DFT results

According to TASK, ZrSn3S8 in P-3m1, no. 164 has a calculated largest eigenvalue gap in the neighborhood of the Fermi level of 1.821 eV and a calculated energy gap between occupied and unoccupied states of 1.821 eV.